(100)-oriented Cs2TlSb surface [Imm2, No. 44], 11.5 Å slab | HISS+SOC | electron affinity 1.7 eV
(101)-oriented Mg2NbPd3 surface [P4/mmm, No. 123], 11.3 Å slab | DFT (PBEsol) | surface energy 1.9 J/m2
InSb5Te9 [P3m1], neutral In-on-Sb antisite (site 3 of 5), 45-atom cell | B3LYP | computed widest gap near the Fermi level 0.780 eV | computed gap between filled and empty levels 0.780 eV
Ba3Sr4O7 [Immm], Se substituting for O (site 4 of 4), 1 in 14 | DFT (PBEsol) | substitution energy 2.5 eV
ZrF4, neutral Zr-site vacancy (V_Zr) in a sheet, 40-atom simulation cell, Zr-rich chemical potentials | DFT (r2SCAN) (remark: doubtful: it includes the strain energy of another functional's geometry) | defect formation energy 23.0 eV
InAlPSb [P3m1, No. 156] | r²SCAN+rVV10 | density of states within about 0.4 eV of the Fermi level 0.065 states/eV per atom
GeSb2Te4 [R-3m, No. 166] | DFT (PBEsol) | density of states within about 0.4 eV of the Fermi level 0.470 states/eV per atom
AgIn4Bi [Pm, No. 6] | OFR2 | energy of formation 0.0 eV/atom
(001)-oriented rock-salt CeO surface, 12.3 Å slab | hybrid DFT (HSE06) | work function 2.1 eV
AgInBi [Immm] | r²SCAN+D4 | volume 25 Å³/atom
(010)-oriented Li2NbO3 surface [C2/m, No. 12], 8.8 Å slab | hybrid DFT (HSE06) | mean distance to the nearest neighbour 1.934 Å | distance between the film's outermost nuclei 7.529 Å | shortest distance between two atoms 1.871 Å
CdC4N2H4Cl2 [C2/m], Te substituting for Cl, 1 in 4 | DFT (r2SCAN) | mean distance from the doped site to its 6 nearest neighbours 3.255 Å | change in volume per atom 8.541 %